Calculated properties

When triclinic ordered GaAs$_{0.375}$Sb$_{0.625}$ (P1, no. 1) is calculated with DFT (r2SCAN), the a-axis length is 4.219 Å, the lattice parameter b is 7.306 Å and the unit-cell parameter c is 13.98 Å.